Task: estimate the PBEsol ΔSCF on r2SCAN+rVV10 geometries result for an N atom (in C7H11NZr; bonded to 2 C and Zr; accepting an H bond from O) of the adsorbed product of the step O-Zr(C5H5)(NMe2)2* + H → O-Zr(C5H5)(NMe2)* + HNMe2 (earlier: ZrCp(NMe2)3 binds at O-H and loses NMe2 as HNMe2) on hydroxylated α-cristobalite SiO<sub>2</sub>(101) (single silanols, 4.9 OH/nm²) (coverage 0.61 per nm²) (remark: not checked against measurements; the product may have lower forms).
Answer: ΔE<sub>B</sub>(N 1s) referenced to the mean of 3 N atoms bonded to 2 C and Zr in gas-phase CpZr(NMe2)3 0.15 eV

Task: estimate the r2SCAN-D4/SMD//B3LYP-D4 with no outer waters result for the complex formation equilibrium [Ce(H<sub>2</sub>O)<sub>8</sub>]³⁺ + C<sub>4</sub>H<sub>5</sub>NO<sub>4</sub>²⁻ ⇄ [Ce(C<sub>4</sub>H<sub>5</sub>NO<sub>4</sub>)(H<sub>2</sub>O)<sub>6</sub>]⁺ + 2 H<sub>2</sub>O in aqueous medium (ligand, in any protonation state: iminodiacetate) (remark: the same calculation in ωB97M-V/SMD missed its lab check; the method's mean absolute error on like measurements is 10.1 log units; a structure keeps a stray imaginary mode; Ce's f orbital was held fixed, which can move it by several kJ/mol).
Answer: lg K for complex formation at 25 °C 17.3

Task: estimate the r2SCAN+rVV10 result for a single W adatom on Cu(111) with 0.25 ML Pb substituted into the top layer (remark: this method missed its lab check on metal adatoms; the adatom is metastable, as it's lower once it enters or rearranges the surface; functionals disagree on its spin; the added element's arrangement is assumed).
Answer: adatom adsorption energy, E<sub>ads</sub> = E(slab+atom) − E(slab) − E(atom) -3.777 eV

Task: estimate the TASK on r2SCAN geometries result for GaAlAs2 (P-4m2) with C on 6.25% of the As sites (1.4×10²¹ cm⁻³) (ordered alloy, periodic array of neutral dopants, at the undoped r2SCAN lattice, no spin-orbit coupling) (remark: not checked against measurements).
Answer: shift of the lowest split CBM level upon doping -0.067 eV, CB-edge spectral weight in the lowest split level 47 %, shift of the second-lowest split CBM level upon doping 0.112 eV and unfolding weight of the second CBM sublevel in order of increasing energy 49 %

Task: estimate the r2SCAN meta-GGA result for interstitial B at the coincidence interface of Al3Sc(111) with Si-terminated 3C-SiC(111) (one solute atom per 1.16 nm², matched at 4:13 surface cells, rotated by 13.9°, SiC strained by 4.1% and 4.1%) (remark: not checked against measurements; an idealized interface, with no sites tried inside the SiC; the conductor would break within itself first; includes a transfer of charge that parted faces wouldn't have).
Answer: free-surface segregation energy (interstitial, bulk Al<sub>3</sub>Sc reference, solute on the SiC fracture face, negative = binding) -2.00 eV

Task: estimate the RPBE//r2SCAN+rVV10 result for the reaction Zr(OH)4* → Zr(OH)4(g) at the added Zr atom (originally bonded to 6 F) on β-ZrF<sub>4</sub>(100) plus one ZrF<sub>4</sub> formula unit (1.54 nm² cell) (remark: not checked against measurements).
Answer: etch product desorption energy 0.02 eV

Task: estimate the r2SCAN meta-GGA result for an O atom (bonded to 2 In, 1 Ga and 1 Zn; 3.53 Å from the defect) at an O vacancy with one H 4.3 Å away (charge -1; as H on metal; the missing O was bonded to 2 In and 2 Zn; the metals nearest to the vacant site are In at 1.7 Å, Zn at 1.9 Å, Zn at 2.0 Å, Zn at 2.6 Å and Zn at 3.3 Å) in amorphous 1:1:2 indium-gallium-zinc oxide (remark: such values missed their lab check; a learned potential made the glass; it may ionize in a larger cell; metals trap two of the electrons, and in HSE06 such forms are almost never as stable as charge +1; includes a lasting rearrangement of the glass).
Answer: ¹⁷O quadrupolar coupling constant C_Q -3.82 MHz and η (EFG) 0.64

Q: What does r2SCAN meta-GGA give for a N<sub>i</sub>-V<sub>Ti</sub> pair in orthorhombic titanium monosilicide in Pnma (remark: not checked against measurements)?
A: The ΔE<sub>f</sub> relative to the most stable N site (Ti-rich limit set by E<sub>f</sub> = 0 for a native defect) is 5.32 eV, the ΔE<sub>f</sub> relative to the most stable N site (Si-rich limit set by E<sub>f</sub> = 0 for a native defect) is 0.00 eV and the E<sub>f</sub> − E<sub>f</sub>,min for N sites at mid-range chemical potentials is 1.81 eV.

Task: estimate the DD-RSH-CAM result for Br<sub>N</sub> in monoclinic ordered Ga<sub>0.125</sub>Al<sub>0.875</sub>N in Cm (an ordered alloy, on the 4b site with 3 Al + 1 Ga neighbours at a mean 1.90 Å) (remark: a lower state may be missing).
Answer: maximum stable charge state, q<sub>max</sub> 2 e

Q: What does r2SCAN meta-GGA give for cleavage on the (111) plane of IrAl in Pm-3m (with a stepped cut in a cell of 4.23 × 7.33 Å) (remark: not checked against measurements; r2SCAN probably overstates the clean faces' magnetism)?
A: The relaxed cleavage energy (sum over both faces, most stable structure found in r2SCAN) is 4.97 J/m2.

Task: estimate the HSE06 ΔSCF on r2SCAN+rVV10 geometries result for an O atom (in C2H6AlO; bonded to H and Al; accepting an H bond from O) of the adsorbed product of the step O-AlEt2* + H2O → O-AlEt(OH)* + C2H6 (earlier: AlEt3 monomer binds at O-H and loses Et as C2H6) on a-InGaZnO<sub>4</sub> functionalized with OH at 6.9 groups/nm² (coverage 0.86 per nm²) (remark: its lab check passed, but had no case like this; one small patch, and a learned potential made the glass; the surface is metastable, as it has a lower form; the product may have lower forms).
Answer: O 1s binding energy (referenced to the vacuum level of the adsorbate-free surface, calibrated to one measured line) 535.63 eV and O 1s chemical shift referenced to the substrate's own O 1s line 1.10 eV

Task: estimate the r2SCAN meta-GGA result for a Ti<sub>Si</sub>-N<sub>i</sub> pair in 4H-silicon carbide in P6<sub>3</sub>mc (4H polytype, charge +2, Cs symmetry, atom: the defect's N, with 1 C, 1 Si and 1 Ti as neighbours).
Answer: Einstein frequency along the stiffest axis (all other atoms fixed) 1092 cm⁻¹, second-highest vibrational wavenumber from the single-atom partial Hessian (all other atoms frozen) 531 cm⁻¹ and Einstein wavenumber along the softest principal axis (all other atoms fixed) 332 cm⁻¹